First-principles data

reaction Ru(tmm)(CO)3* → Ru(tmm)(CO)2* + CO* on Ru(10-15) precovered with 2.4 tmm per nm², 1.69 nm² cell, tmm: trimethylenemethane
functional: harmonic transition-state theory on optB88-vdW//rev-vdW-DF2
remark: the same calculation in rev-vdW-DF2 missed its lab check on clean surfaces' barriers; a ligand is bound by another atom than usual; may be too fast, as any rise to the separated fragments isn't counted
200 °C forward rate constant, log10(k/s⁻¹): 12.8
300 °C forward rate constant, log10(k/s⁻¹): 12.9
400 °C forward rate constant, log10(k/s⁻¹): 12.9

reaction Rh(acac)(CO)2* + H* → Rh(CO)2* + Hacac* on Rh(100), Hacac: acetylacetone (enol), acac: acetylacetonate
functional: harmonic transition-state theory on RPBE//rev-vdW-DF2
remark: DFT didn't follow the whole path
log10 of the site-normalized forward rate constant in s⁻¹ at unit coverages, 200 °C: -1.2
log10 of the site-normalized forward rate constant in s⁻¹ at unit coverages, 300 °C: 1.5
log10 of the site-normalized forward rate constant in s⁻¹ at unit coverages, 400 °C: 3.3
300 °C reverse rate constant per site at unit coverages, log10(k/s⁻¹): 1.4

bond scission in adsorbed N2H4 to give 2 NH2* on Ir(100)
functional: harmonic transition-state theory on RPBE//rev-vdW-DF2
200 °C forward rate constant, log10(k/s⁻¹): 11.5
300 °C forward rate constant, log10(k/s⁻¹): 11.9
400 °C forward rate constant, log10(k/s⁻¹): 12.1
300 °C reverse rate constant per site at unit coverages, log10(k/s⁻¹): -6.2
log10 of the reaction probability per incident gas molecule at 300 °C: 0.0

decomposition of surface-bound (CH3)2NNH2 to surface-bound CH3N(CH2)NH2 and H on Mo(110) with 3.6 coadsorbed PF3 per nm², surface cell area 1.12 nm²
functional: harmonic transition-state theory on r²SCAN+rVV10//rev-vdW-DF2
remark: the same calculation in rev-vdW-DF2 missed its lab check on clean surfaces' barriers; may be too fast, as any rise to the separated fragments isn't counted
200 °C forward rate constant, log10(k/s⁻¹): 7.1
300 °C forward rate constant, log10(k/s⁻¹): 8.1
400 °C forward rate constant, log10(k/s⁻¹): 8.8